* triclinic calcium manganese pyrophosphate (CaMnP2O7) (P-1), (010) face, 3 O termination above Ca, from the bulk band edges: r2SCAN+U electron affinity (EA) 2.01 eV
* monoclinic zirconium trisulfide (ZrS3) (P2_1/m), (101) face, S termination above ZrS, S and S, from the bulk band edges: r2SCAN+rVV10 electron affinity (EA) 4.56 eV
* simple cubic bismuth (Pm-3m), (111) face, a half layer of Bi termination above Bi: r2SCAN+rVV10 direction-averaged surface stress (tensile positive) 0.4 N/m
* TaRuSb (F-43m), (110) surface, ending in TaRuSb over TaRuSb, from the bulk band edges: r²SCAN electron affinity (EA) 3.63 eV
* Sr3BN3 (P4/mmm), S on N's site, site 1c at 0.5 0.5 0: r2SCAN with HSE06 band edges trap depth Ec − Et (+1/0) 0.01 eV
* triclinic Ba2YAlSe5 (P-1), substitutional Cr impurity at the Y site: r2SCAN+rVV10 with HSE06 band edges (remark: further charges may be stable) emission FWHM at 300 K for hole capture in charge state -1 0.43 eV
* rhombohedral lithium tantalate, N interstitial migration, +3 charge state: r²SCAN (remark: this method missed its lab check) diffusion barrier in the (0 0 1) plane 0.84 eV
* Ba2MnPd3Sb4 (P-4m2), (100) surface, ending in BaPd2Sb2 over BaMnPdSb2: r2SCAN+rVV10 electron work function 3.86 eV
* hexagonal Cs2Mo3As3 (P-6m2), (10-10) face, 2 Cs termination above As: r2SCAN+rVV10 electron work function 1.74 eV
* rhombohedral AuInO2 (R-3m), (01-15) face, a half layer of Au termination above O: r²SCAN direction-averaged surface stress (tensile positive) 0.4 N/m
* orthorhombic YMoC2 (Pnma), single copper impurity atom: r²SCAN (remark: it replaces C; with a chemical potential of 0.0 eV for the replaced atom) E_sol relative to the pure solute element 1.53 eV
* monoclinic Ta2NiSe6 (C2/m): r2SCAN+rVV10 geometric thickness of one layer (without vdW radii) 3.77 Å, interlayer distance in the bulk crystal 6.25 Å, shortest interlayer contact 3.55 Å